Within PBEsol, a silver adatom on molybdenum (100) is found to have a distance to the nearest Mo atom (at the easiest hop's saddle) of 2.69 Å, a height above the clean surface's outermost atom (at the easiest hop's saddle) of 2.04 Å, a Bader charge (at the easiest hop's saddle) of -0.32 e and a magnitude of its Hirshfeld spin moment (at the easiest hop's saddle) of 0.00 μB.